* *CF3CHO → *CF3CO + *H over Ir(211): optB88-vdW//rev-vdW-DF2 (remark: not checked against measurements) reaction energy E_rxn, non-interacting separate adsorbates -0.49 eV
* clean tungsten (110) surface, reaction HfCp2Cl2 → HfC10H8Cl* + H* + H* + Cl* (in which further bonds part too; HfCp2Cl2 = dichlorobis(cyclopentadienyl)hafnium), surface cell area 1.13 nm²: r2SCAN+rVV10 (remark: not checked against measurements; other bonds change too) E(adsorbed products) − E(separated reactants), with the surface annealed -6.07 eV
* the reaction Ru(C2H5)Cp(CO)2* + O* → Ru(cyclo[CCHCHCHCH])(C2H5)(CO)2* + OH* on Ru(10-15): RPBE//rev-vdW-DF2 (remark: this method puts whole depositions too far uphill) reaction energy E_rxn, non-interacting separate adsorbates -0.69 eV
* Si(100)-(2×1), with one Cl on each dimer atom, etch step (*Ge)2(*SiCl)SiCl + Cl(g) → (*Ge)2SiCl2 + *SiCl• (Cl• breaking the Si-Si dimer bond; Ge in place of two of the site's Si neighbours), 1.18 nm² cell: HSE06-D3(BJ)//r2SCAN+rVV10 (remark: not checked against measurements; other bonds change too; without the halogen atom's spin-orbit coupling) reaction energy relative to the separated reactants -1.59 eV
* clean TiN(100) surface, reaction Ru(EtCp)(dmpd) → C14H19Ru* + H* (by C-H scission, with the H going to the surface's N; Ru(EtCp)(dmpd) = (2,4-dimethylpentadienyl)(ethylcyclopentadienyl)ruthenium), surface cell area 1.16 nm²: RPBE//r2SCAN+rVV10 (remark: not checked against measurements) energy of the adsorbed products relative to the separated reactants 1.42 eV
* reaction NiCp2* + H* → Ni(Cp)* + CpH* on Si-terminated NiSi2(111): optB88-vdW//rev-vdW-DF2 (remark: this method puts whole depositions too far uphill) reaction energy E_rxn, non-interacting separate adsorbates -2.19 eV
* H-passivated Si0.5Ge0.5(001) with a 2×1 reconstruction, reaction H* + H* → H2(g) (recombinative desorption) at the two atoms of one dimer (Si-H and Si-H), 2.46 nm² supercell: RPBE//r2SCAN+rVV10 (remark: not checked against measurements; one random arrangement of the alloy) reaction energy to the separated products 1.75 eV, reaction energy to the adsorbed products, before desorption 1.76 eV, desorption energy of the volatile product -0.01 eV
* methylated a-SiO2 representing SiOCH, with surface densities of 2.8 nm⁻² for Si-CH3 and 1.4 nm⁻² for OH, reaction O-H* + Hf(MeCp)2Me2 → O-Hf(MeCp)2Me* + CH4 (Hf(MeCp)2Me2 = dimethylbis(methylcyclopentadienyl)hafnium), surface cell area 1.45 nm²: ωB97M-V//r2SCAN+rVV10 (remark: not checked against measurements; one patch of a glass that a learned potential made; the slab may have a lower form) energy of the adsorbed products relative to the separated reactants -2.87 eV, reaction energy including product desorption, relative to the separated reactants -2.70 eV, ΔE_des (gaseous product) 0.17 eV
* NH2/NH-terminated amorphous Si3N4 (4.3 NH2/nm², 4.3 NH/nm²), reaction N-H* + MoCl5 → N-MoCl4* + HCl at a full inhibitor layer of butylamine (bound by BuNH2 → C4H11N*; 1.7 per nm²), less one molecule per cell,, surface cell area 1.16 nm²: HSE06-D3(BJ)//r2SCAN+rVV10 (remark: not checked against measurements; its edge-sharing tetrahedra may be unusually reactive; its electronic state is in doubt; one patch of a glass that a learned potential made; the slab has a lower form) energy of the adsorbed products relative to the separated reactants -1.89 eV
* clean (0001) surface of cobalt, etch step CCl4(g) → CCl3 (on 2 Co) + Cl (on 3 Co), where the CCl3 is held only through its Cl, with no bond from its C to the surface (CCl4 breaking its C-Cl bond), 0.84 nm² supercell: RPBE//r2SCAN+rVV10 (remark: not checked against measurements; a far lower form of the product probably exists; a structure isn't fully relaxed) reaction energy relative to the separated reactants -0.06 eV
* reaction TiI* + H* → Ti* + HI* on Al-terminated γ-TiAl(110): RPBE//rev-vdW-DF2 (remark: this method puts whole depositions too far uphill) reaction energy E_rxn, non-interacting separate adsorbates 2.45 eV
* *BHCl2 → *BCl2 + *H over Rh(111): RPBE//rev-vdW-DF2 (remark: not checked against measurements) reaction energy E_rxn, non-interacting separate adsorbates -0.24 eV
* Mo(110) with 0.9 F per nm² on its terrace, etch step *MoF + *F → MoF2(g) (the Mo is an adatom, and takes F from the terrace), 1.12 nm² cell: r2SCAN+rVV10 (remark: not checked against measurements; the open-shell product is less sure) reaction energy to the separated products 4.93 eV, energy to desorb the gaseous product 4.51 eV, desorption energy of the gas-phase product from its most stable adsorbed configuration found 5.20 eV
* Rh(CH2CHCH2)(CH2CHCH)* decomposition to Rh(CH2CHCH2)* + CH2CHCH* on an Si-terminated MnP-type RhSi(011) slab with axes labelled so that b < a < c: rev-vdW-DF2 (remark: this method puts whole depositions too far uphill) reaction energy E_rxn, non-interacting separate adsorbates -0.26 eV
* the reaction SiH* → H* + Si* on Si-terminated C49-TiSi2(021) (axes a < c < b): RPBE//rev-vdW-DF2 (remark: not checked against measurements) reaction energy E_rxn, non-interacting separate adsorbates 0.08 eV
* MoI* + H* → Mo* + HI* on tetragonal MoSi2 (112), Si-terminated surface: rev-vdW-DF2 (remark: this method puts whole depositions too far uphill) reaction energy E_rxn, non-interacting separate adsorbates 2.51 eV